DFT results

compound, symmetry, system, theory, remark, result
Nb₂Se₃, "P3m1, #156", "two-dimensional (2D) nanosheet, 1-layer slab", rMS-RPBEl, doubtful: it includes the strain energy of another functional's geometry, heat of formation -0.77 eV/atom
Cu₂MgP₂O₈, "P1, #1", "point defect P(Cu)⁰ (site 2 of 2), 26-atom supercell, elemental reference states", HSE06, doubtful: it includes the strain energy of another functional's geometry, E_form 1.62 eV